Crystal, System, Functional, Remark, Result
"freestanding HfO₂ membrane with (001) faces and 6 cation layers, derived from the monoclinic P21/c polymorph", 3 H₂O adsorbed on each surface per 26 Å² cell, r²SCAN+rVV10, not checked against measurements, "spacing between cation layers 1 and 2 (counted from the surface, mean of both faces) 2.612 Å; spacing between cation layers 2 and 3 (counted from the surface, mean of both faces) 2.592 Å; spacing between cation layers 3 and 4 (counted from the surface, mean of both faces) 2.595 Å"
"freestanding ZrO₂ membrane with (001) faces and 4 cation layers, derived from the monoclinic P21/c polymorph", 2 H₂O adsorbed on each surface per 27 Å² cell, r²SCAN+rVV10, not checked against measurements, "spacing between cation layers 1 and 2 (counted from the surface, mean of both faces) 2.644 Å; spacing between cation layers 2 and 3 (counted from the surface, mean of both faces) 2.619 Å"
free-standing (111) slab of polar orthorhombic (Pca21) Hf₀.₅Zr₀.₅O₂ with 5 cation layers, "[001] polar axis, Hf and Zr on alternating atomic planes, adsorption of 1 H₂O per face plus transfer of 1 H⁺ from the positive to the negative face in each 45 Å² cell", r²SCAN+rVV10, not checked against measurements, spacing between cation layers 1 and 2 (counted from the polarization's positive face) 2.959 Å; spacing between cation layers 2 and 3 (counted from the polarization's positive face) 2.940 Å; spacing between cation layers 3 and 4 (counted from the polarization's positive face) 2.946 Å; spacing between cation layers 4 and 5 (counted from the polarization's positive face) 2.943 Å